Calculated properties

Compound  Space group  System  Functional  Remark  Result
Mo2TaTiW2  No. 139  -  rMS-RPBEl  -  D(E) averaged from about 0.4 eV below to about 0.4 eV above EF 0.791 states/eV per atom
GeMg2SiSr2  No. 46  -  GGA-PBEsol  -  D(E) averaged from about 0.4 eV below to about 0.4 eV above EF 0.168 states/eV per atom; GH 32.10 GPa; VRH Young's modulus 77.38 GPa; maximum phonon frequency at Γ (simulation cell) 293.7 cm^-1; configurational energy (P4mm ordering taken as zero) -0.040 meV per atom; Poisson's ratio from the Hill-averaged bulk and shear moduli 0.205
Al8Cu2Ni3Rh3  No. 123  -  WC  -  D(E) averaged from about 0.4 eV below to about 0.4 eV above EF 0.383 states/eV per atom
As3Ga5N5Sb3  No. 6  -  GGA-PBEsol  -  D(E) averaged from about 0.4 eV below to about 0.4 eV above EF 0.238 states/eV per atom
CCr2PtW  No. 123  in the WCr2PtN lattice  SCAN  -  D(E) averaged from about 0.4 eV below to about 0.4 eV above EF 0.555 states/eV per atom; largest local magnetic moment (spin contribution) 2.039 μB
Nb2V9  No. 12  P = 3 GPa  DFT-LDA  -  D(E) averaged from about 0.4 eV below to about 0.4 eV above EF 1.571 states/eV per atom
Ge3Mg2S6Zn  No. 10  in the Mg2Cd3ZnS6 lattice  r2SCAN meta-GGA  -  D(E) averaged from about 0.4 eV below to about 0.4 eV above EF 0.034 states/eV per atom
MnGa2PO8  Cmmm  -  r2SCAN meta-GGA  -  D(E) averaged from about 0.4 eV below to about 0.4 eV above EF 0.338 states/eV per atom; spin polarization P close to the Fermi level 61.23 %; largest local magnetic moment (spin contribution) 2.474 μB
Pt6Cu8SnPb  P-1  -  HSE06 hybrid DFT  -  D(E) averaged from about 0.4 eV below to about 0.4 eV above EF 0.235 states/eV per atom
Ge3NiPdRu2Si  No. 1  P1-type order, 50% pairs of dissimilar atoms  N12  -  D(E) averaged from about 0.4 eV below to about 0.4 eV above EF 0.391 states/eV per atom
simple hexagonal silicon  -  starting from the P6/mmm structure  GGA-PBEsol  -  D(E) averaged from about 0.4 eV below to about 0.4 eV above EF 0.374 states/eV per atom
C2GaNb3  No. 194  -  r2SCAN meta-GGA  -  D(E) averaged from about 0.4 eV below to about 0.4 eV above EF 0.288 states/eV per atom
AuCoIn4La12  No. 189  -  optPBE-vdW  -  D(E) averaged from about 0.4 eV below to about 0.4 eV above EF 1.303 states/eV per atom
GeNb3O6  No. 182  under biaxial strain of -0.8% in the (0001) plane  GGA-PBEsol  -  D(E) averaged from about 0.4 eV below to about 0.4 eV above EF 0.422 states/eV per atom; E_strained − E_unstrained 2.388 meV per atom; average of the two in-plane principal stresses (tension taken as positive) -3.668 GPa
Ca2GeTe4  P21/m  -  GGA-PBEsol  -  D(E) averaged from about 0.4 eV below to about 0.4 eV above EF 0.160 states/eV per atom
ordered Sc4.5Al1.5N  No. 164  P = 4 GPa  GGA-PBEsol  doubtful: the average over energy may be far from the value at the Fermi level itself, and can even change the other way  D(E) averaged from about 0.4 eV below to about 0.4 eV above EF 0.726 states/eV per atom
Bi2P6Sn3  No. 160  in the Bi2Sn3As6 lattice  GGA-PBEsol  -  D(E) averaged from about 0.4 eV below to about 0.4 eV above EF 0.251 states/eV per atom
Al6Co5  No. 71  -  r²SCAN+rVV10  -  D(E) averaged from about 0.4 eV below to about 0.4 eV above EF 0.393 states/eV per atom
C6Si3Ti2V  No. 156  -  rSCAN  -  D(E) averaged from about 0.4 eV below to about 0.4 eV above EF 0.279 states/eV per atom
MoSn3S6Se2  C2/m  at 3 GPa  GGA-PBEsol  -  D(E) averaged from about 0.4 eV below to about 0.4 eV above EF 0.489 states/eV per atom
HfZr2PdNi3Sb4  Pm  -1.6% biaxial strain in the (001) plane  r2SCAN meta-GGA  -  D(E) averaged from about 0.4 eV below to about 0.4 eV above EF 0.446 states/eV per atom; E_strained − E_unstrained 5.292 meV per atom; average of the two in-plane principal stresses (tension taken as positive) -2.703 GPa
Cu6O8Pb  No. 225  P = 6 GPa  optB88-vdW  -  D(E) averaged from about 0.4 eV below to about 0.4 eV above EF 0.422 states/eV per atom
Al6OsReU4  No. 164  uniaxial strain ε = +1.5% along [0001]  MS-B86bl  -  D(E) averaged from about 0.4 eV below to about 0.4 eV above EF 1.461 states/eV per atom; spin polarization P close to the Fermi level 49.96 %; largest local magnetic moment (spin contribution) 2.105 μB
TaMoCN  P3m1  P3m1 order with 19% unlike pairs  r²SCAN-L  -  D(E) averaged from about 0.4 eV below to about 0.4 eV above EF 0.401 states/eV per atom
C14H4Te12  No. 2  in the C14H4Se12 lattice  optB88-vdW  -  D(E) averaged from about 0.4 eV below to about 0.4 eV above EF 0.140 states/eV per atom
GeS2Sc2Te2  No. 25  P = 0.5 GPa  rev-vdW-DF2  doubtful  D(E) averaged from about 0.4 eV below to about 0.4 eV above EF 0.119 states/eV per atom
BiNiV  No. 194  -  r2SCAN meta-GGA  not the ground state  D(E) averaged from about 0.4 eV below to about 0.4 eV above EF 0.806 states/eV per atom; spin polarization P close to the Fermi level 37.65 %; largest local magnetic moment (spin contribution) 2.697 μB
Pb5S5SnTe  No. 156  under biaxial strain of -1.5% in the (0001) plane  DFT-LDA  -  D(E) averaged from about 0.4 eV below to about 0.4 eV above EF 0.074 states/eV per atom
MnF3  Pm-3m  no spin  DFT-LDA  -  D(E) averaged from about 0.4 eV below to about 0.4 eV above EF 1.456 states/eV per atom
Al6CuNiRh4  No. 12  -  r2SCAN meta-GGA  -  D(E) averaged from about 0.4 eV below to about 0.4 eV above EF 0.379 states/eV per atom; GH 70.94 GPa; VRH Young's modulus 189.3 GPa; Poisson's ratio from the Hill-averaged bulk and shear moduli 0.334; polycrystalline longitudinal elastic wave velocity vl 6.202 km s⁻¹; polycrystalline shear wave velocity 3.094 km s⁻¹
hexagonal Laves phase Co3GeMn2  No. 194  -1.5% equibiaxial strain in (11-20), other strain components zero  r²SCAN+rVV10  -  D(E) averaged from about 0.4 eV below to about 0.4 eV above EF 0.597 states/eV per atom; spin polarization P close to the Fermi level -46.00 %; largest local magnetic moment (spin contribution) 3.829 μB
Hf3TiTa4Si4  Amm2  -2% uniaxial strain along [010]  BEEF-vdW  -  D(E) averaged from about 0.4 eV below to about 0.4 eV above EF 0.504 states/eV per atom; E_strained − E_unstrained 7.988 meV per atom; longitudinal stress in uniaxial tension (+) or compression (−) -7.371 GPa